DFT results

As$_{N}$ in α-GaN (charge +1, spin 1/2, about C1 symmetry, nucleus: As with 4 Ga at 2.28 to 2.36 Å, part of the defect and with the most spin) was studied in HSE (remark: the isotropic part lacks core polarization; in a test radical the isotropic part was over 25% off the all-electron value), where its principal ⁷⁵As hyperfine value (smallest in size) equals -203 MHz, its principal ⁷⁵As hyperfine value (middle in size) equals -206 MHz and its principal ⁷⁵As hyperfine value (largest in size) equals 302 MHz.
Within HSE, the As$_{Si}$-Va$_{O}$ complex in low quartz (SiO$_{2}$) (charge 0, spin 1/2, about C1 symmetry, nucleus: As with 3 O at 1.77 to 1.78 Å, part of the defect, 2.93 Å from the atom with the most spin) (remark: the isotropic part lacks core polarization; in a test radical the isotropic part was over 25% off the all-electron value) is found to have a principal ⁷⁵As hyperfine value (smallest in size) of 1630 MHz, a principal ⁷⁵As hyperfine value (middle in size) of 1684 MHz and a principal ⁷⁵As hyperfine value (largest in size) of 1787 MHz.
Within HSE, the As$_{Si}$-Pt$_{Si}$ complex in diamond cubic Si [Fd$\bar{3}$m] (charge -1, spin 1, about C3v symmetry, nucleus: As with 3 Si at 2.37 Å and 1 Pt at 2.42 Å, part of the defect, 2.42 Å from the atom with the most spin) (remark: the ground state is unsure; sensitive to the k-mesh; the isotropic part lacks core polarization; in a test radical the isotropic part was over 25% off the all-electron value) is found to have a principal ⁷⁵As hyperfine value (smallest in size) of -47.2 MHz, a principal ⁷⁵As hyperfine value (middle in size) of -47.2 MHz and a principal ⁷⁵As hyperfine value (largest in size) of -51.5 MHz.
Within HSE, As$_{N}$ in β-Si$_{3}$N$_{4}$ (charge -3, spin 1/2, on the N site with 3 Si at a mean 1.74 Å, about C1 symmetry, nucleus: As with 2 Si at 2.28 to 2.33 Å, part of the defect and with the most spin) (remark: this charge is never the stable one; the isotropic part lacks core polarization; in a test radical the isotropic part was over 25% off the all-electron value) is found to have a principal ⁷⁵As hyperfine value (smallest in size) of -144 MHz, a principal ⁷⁵As hyperfine value (middle in size) of -147 MHz and a principal ⁷⁵As hyperfine value (largest in size) of 159 MHz.
Within HSE, As$_{O}$ in m-HfO$_{2}$ (charge +2, spin 1/2, on the O site with 3 Hf at a mean 2.08 Å, about C1 symmetry, nucleus: As with 1 O at 1.91 Å and 3 Hf at 2.56 to 2.83 Å, part of the defect and with the most spin) (remark: this charge is never the stable one; the isotropic part lacks core polarization; in a test radical the isotropic part was over 25% off the all-electron value) is found to have a principal ⁷⁵As hyperfine value (smallest in size) of -18.3 MHz, a principal ⁷⁵As hyperfine value (middle in size) of -32.0 MHz and a principal ⁷⁵As hyperfine value (largest in size) of 614 MHz.
Within HSE, a vacancy of As next to a vacancy of Ga in zinc-blende GaAs [F-43m] (charge -1, spin 1/2, about Cs symmetry, nucleus: As with 4 Ga at 2.45 to 2.47 Å, 2.47 Å from the atom with the most spin) (remark: this charge is never the stable one; the isotropic part lacks core polarization; in a test radical the isotropic part was over 25% off the all-electron value) is found to have a principal ⁷⁵As hyperfine value (smallest in size) of 51.6 MHz, a principal ⁷⁵As hyperfine value (middle in size) of 55.9 MHz and a principal ⁷⁵As hyperfine value (largest in size) of 105 MHz.